Simulation summary

hybrid DFT (HSE06) run on cobalt gallium germanide (Co5Ga4Ge) in P4/mmm, (110) slab, t_film = 8.0 Å finished: computed band gap = 0.00 eV
hybrid DFT (HSE06) run on LaPd3Ge in Imma finished: density of states within about 0.4 eV of the Fermi level = 0.387 states/eV per atom
BLYP run on intermetallic MgSc2Ir(110) surface in Fm-3m, t_film = 7.0 Å (remark: doubtful: it includes the strain energy of another functional's geometry) finished: surface energy = 0.90 J/m2
hybrid DFT (HSE06) run on potassium gold manganese bromide (K2AuMnBr6) in P-1 (remark: doubtful) finished: computed widest gap near the Fermi level = 1.809 eV
DFT (LDA) run on calcium lanthanum nickel germanide (CaLaNi4Ge2) in P-6m2, (11-20) slab, t_film = 10.2 Å finished: computed band gap = 0.00 eV
DFT-PBEsol run on NbMoSi2C4 in P3m1, Ta-for-Mo substitution, substituted fraction x = 1/4 finished: substitution energy = -1.04 eV
PET-MAD-S 1.6+D3(BJ) (machine-learned potential) run on Sb6S4Te5 in C2/m, 2D sheet, 2 ML finished: cleavage energy = 0.34 J/m2
DFT-PBEsol run on intermetallic Sc2Ga2Al in P4/mbm, neutral Al-site vacancy, 30-atom host supercell finished: density of states within about 0.4 eV of the Fermi level = 0.541 states/eV per atom
hybrid DFT (HSE06) run on beta-MoSi2 in P6_222 finished: computed widest gap near the Fermi level = 0.547 eV, computed gap between filled and empty levels = 0.547 eV
WC run on chalcopyrite CdGeAs2 in I-42d, Nb substituting for Cd, 1 in 10 (remark: doubtful: it includes the strain energy of another functional's geometry) finished: substitution energy = 1.55 eV
PET-OMat-S (machine-learned potential) run on MgLa3Al2 in P-3m1 finished: bulk modulus = 42 GPa
DFT (r2SCAN) run on cadmium nickel oxide (CdNi3O4) in Pm-3n finished: density of states within about 0.4 eV of the Fermi level = 0.321 states/eV per atom
MS-PBEl run on intermetallic Y4AuCu2Zn(10-10) surface in R-3m, t_film = 7.1 Å finished: work function = 2.99 eV
DFT (r2SCAN) run on intermetallic La2Pd3CuAl4 in P-4m2 finished: density of states within about 0.4 eV of the Fermi level = 0.684 states/eV per atom
AM05 run on intermetallic LaGa3 in P6_3/mmc, Pb-for-Ga substitution, substituted fraction x = 1/18 finished: density of states within about 0.4 eV of the Fermi level = 0.310 states/eV per atom
DFT (r2SCAN) run on CoNi3Al4 in Cmmm, Zn substituting for Al, 12.5% Zn finished: density of states within about 0.4 eV of the Fermi level = 0.380 states/eV per atom, spin polarisation near the Fermi level = -3.05 %, net spin moment of the cell = 2.639 μB, largest spin moment on one atom = 1.052 μB